According to PBEsol, Co₂ZnB (space group C2/m) has an energy of formation of -0.25 eV per atom.
According to r²SCAN, Ta<sub>5</sub>N<sub>6</sub>(10-12) (space group P6<sub>3</sub>/mcm, #193) has a work function of 3.36 eV.
At the RPA, on RPBE's structures level, BaRh<sub>6</sub>B<sub>4</sub>(10-10) (space group P6/mmm, #191) shows an adsorption energy of H in the RPA of -0.84 eV, an adsorption energy of CO in the RPA of -1.90 eV and an adsorption energy of H less that of CO in the RPA of 1.06 eV.
According to r2SCAN+U, BaV<sub>4</sub>O<sub>10</sub> (space group P-1, #2) has an energy of formation of -2.61 eV per atom.
At the a search for hops corrected in HSE06 (with a learned potential, which alone relaxed some or all structures) level, perovskite HoGaO<sub>3</sub> shows a migration barrier for interstitial H along the easiest path, by HSE06 of 0.591 eV.
At the r²SCAN level, Zr<sub>8</sub>CN<sub>2</sub> (space group C2/m, #12) shows an energy of formation of -0.88 eV per atom.
According to G₀W₀@r2SCAN, before the exciton, K<sub>2</sub>ZnGe<sub>2</sub>O<sub>6</sub> (space group C222<sub>1</sub>, #20) has a calculated band gap by G0W0, before the exciton of 5.95 eV.
At the the study of doping limits (r2SCAN, against HSE06's band edges) level, Li₂SrSiTe₄ (space group I4̄2m) shows a n-type doping limit below the conduction-band bottom of 0.325 eV and a p-type doping limit above the valence-band top of -0.21 eV.
According to r²SCAN, La<sub>2</sub>SnTe (space group C2/c, #15) has an energy of formation of -1.43 eV per atom.
According to HSE06, stannite Ag<sub>2</sub>CdGeSe<sub>4</sub> (space group I-42m, #121) has a calculated band gap of 0.88 eV.
According to HSE06, In2GeSe (space group I-42d) has a complexity factor of the holes in HSE06 of 1.6, a hole mass in HSE06, in the lightest direction of 0.73 mₑ, a hole mass in HSE06, in the heaviest direction of 0.73 mₑ, a least vertical distance from the holes' band to the next, near its edge, in HSE06 of 0.02 eV, an assured complexity factor of the holes in HSE06 of 1.6 and an assured density-of-states mass of the holes in HSE06 of 1.01 mₑ.
At the DD-RSH-CAM with spin-orbit coupling level, spinel ZnGa<sub>2</sub>O<sub>4</sub> (space group Fd-3m, #227) shows a calculated excess of the least direct gap over the band gap by DD-RSH-CAM of 0.18 eV.
At the HSE06 level, Rb<sub>18</sub>La<sub>5</sub>TiSb<sub>12</sub>O<sub>36</sub> (space group C2/m, #12) shows a calculated band gap of 2.31 eV.
According to HSE06, TbCoO<sub>3</sub> (space group Pnma, #62) (remark: 4f levels left out) has a calculated least direct gap of 3.18 eV.
According to the study of adsorption in BEEF-vdW (on RPBE's structures), the (10-14) surface of HfTaC2 (space group R-3m) has a spread of the adsorption energy of O over BEEF-vdW's ensemble of 0.13 eV.
According to HSE06, LuAuO2 (space group R-3m) has a calculated band gap of 3.54 eV.